Compound	Symmetry	Case	Method	Substitutional energy [eV]
SrB₂F₈	C2/m	Si_{B} defect, 1 in every 8 substituted	DFT (PBEsol)	2.18
Ir₃Ru₃W₂	Pm	Ag_{Ir} defect (site 3 of 3), 1 in every 12 substituted	hybrid DFT (HSE06)	2.75